With time-dependent LDA, we obtain for γ-MoC a main peak of electron energy loss by TDDFT of 27.5 eV.